Computed values

skutterudite RhSb3 / BLYP / rigidity modulus μ of the isotropic aggregate 46.3 GPa / aggregate Young's modulus 114 GPa / effective isotropic Poisson ratio 0.234 / C11 144 GPa / C12 35.3 GPa / C13 35.3 GPa